Task: estimate the r2SCAN meta-GGA result for SrCaPt3Zn [R3m] (at 20 GPa) (remark: without LO-TO splitting).
Answer: highest Γ-point phonon frequency 300 cm-1

Task: estimate the SCAN+rVV10 result for orthorhombic SnSiGe2 [Pmm2, orthorhombic] (-2.4% [100] uniaxial strain, lateral dimensions fixed).
Answer: strain energy E_s 6.390 meV/atom and applied uniaxial stress (σ > 0 for tension) -3.413 GPa

Task: estimate the DFT (PBEsol) result for tetragonal In2Ga3AlP6 [P-4m2, tetragonal] (remark: doubtful).
Answer: ⟨ε_∞⟩ 10.52, mean phonon thermal conductivity κ_ph at a temperature of 300 K 31.43 W/m-K, lattice thermal conductivity perpendicular to the c axis at 300 K 36.26 W/m-K, lattice thermal conductivity parallel to c (300 K) 21.77 W/m-K, directionally averaged lattice thermal conductivity at 300 K without isotope scattering 32.16 W/m-K and directionally averaged long-wavelength refractive index 3.244

Task: estimate the DFT (PBEsol) result for černýite (copper cadmium tin sulphide) (uniaxially strained by +2.4% along [001]).
Answer: volume 20.8 Å^3/atom

Q: What does DFT (PBEsol) give for tetragonal CdSiN2 [I-42d, tetragonal] (at 6 gigapascals)?
A: The volume is 11.4 Å^3/atom.

Task: estimate the r2SCAN meta-GGA result for Mg2ZnCdSe4 [Cm] (+3% biaxial strain in the (010) plane).
Answer: longest Se–neighbour distance in the first coordination sphere 2.698 angstrom and ε_⊥ (normal to the (010) plane) -2.362 %

Task: estimate the r2SCAN meta-GGA result for Mg3ZnS2Te2 [Pmm2].
Answer: electron effective mass m* 0.23 m_0

Task: estimate the r2SCAN meta-GGA result for tetragonal Pb4SnS3Se2 [I4mm, tetragonal].
Answer: lattice constant a 4.263 angstrom, c 30.33 angstrom, density 7.241 g/cc and average nearest-neighbor distance 2.883 angstrom

Task: estimate the HSE06 hybrid DFT result for WAl [P4/nmm].
Answer: min. optical phonon freq. at Γ (imag. as negative) 154.0 cm-1

Q: What does SevenNet-0 (machine-learned potential) give for orthorhombic Ag5Pt [Cmmm, orthorhombic] (at the lattice parameters of Rh5Pt) (remark: without LO-TO splitting)?
A: The highest Γ-point phonon frequency is 260 cm-1.

Q: What does PET-OMAD-S (machine-learned potential) give for hexagonal BaCaAs2 [P-6m2, hexagonal]?
A: The K_0 is 40 GPa.

Task: estimate the HSE06 hybrid DFT result for cubic SrHe2TiF6 [Fm-3m, cubic] (at the lattice parameters of CaHe2TiF6).
Answer: calculated min. direct gap 7.567 eV

Task: estimate the evGW@r2SCAN result for tetragonal BeCd3Te4 [I-42m, tetragonal].
Answer: calculated E_g 2.34 eV

Task: estimate the DFT (PBEsol) result for cubic MgYPd4 [F-43m, cubic].
Answer: isotropic Poisson ratio (VRH) 0.326, longitudinal sound velocity v_l (polycrystalline) 4.927 km/s, isotropic aggregate V_S 2.501 km/s and θ_D from the mean sound velocity 322.4 K

Q: What does DFT (PBEsol) give for tetragonal Ti2C (dititanium carbide) [P42/mnm, tetragonal]?
A: The phonon-induced electrical resistivity parallel to the basal plane at 300 K is 28.52 μΩ·cm, the 300 K lattice-scattering resistivity along c is 20.51 μΩ·cm, the dimensionless electron–phonon coupling λ_el-ph is 0.350 and the electron mean free path at 300 K is 4.891 nm.

Q: What does DFT (PBEsol) give for tetragonal Hg5Cu [P4/mmm, tetragonal]?
A: The volume is 20.7 Å^3/atom.